DFT results

r2SCAN meta-GGA gives cubic MoAlBa<sub>2</sub>O<sub>6</sub> in Fm-3m, No. 225 an E<sub>f</sub> of -2.89 eV atom⁻¹.